HSE06 run on MgRuAs [Pnma], point defect O_i^×, 24-atom supercell finished: electronic DOS in a window of about ±0.4 eV centered on the Fermi energy = 0.309 states/eV per atom